Simulation summary

Compound & Space group & System & Functional & Remark & Result \\
\hline
alpha-Al2O3 & R-3c & Ca on Al's site next to Cl on O's site, charge +1, spin 1/2, about C1 symmetry & DD-PBE0 on HSE06 geometries & - & spin population summed over all Al atoms -0.02 electrons; spin population summed over all Ca atoms 0.02 electrons; spin population summed over all Cl atoms 0.00 electrons; spin population summed over all O atoms 1.00 electrons \\
wurtzite AlN & - & B$_{Al}$-H$_{i}$ pair, q = 0, S = 1/2, approximate Cs symmetry & DD-PBE0 on HSE06 geometries & this charge is never the stable one & spin population summed over all Al atoms 0.23 electrons; spin population summed over all B atoms 0.49 electrons; spin population summed over all H atoms 0.03 electrons; spin population summed over all N atoms 0.25 electrons \\